DFT results

| Compound | Space group | Theory | Compression modulus [GPa] |
|---|---|---|---|
| ordered Sn₀.₂Si₀.₈C | P3m1, No. 156 | GGA-PBEsol | 198 |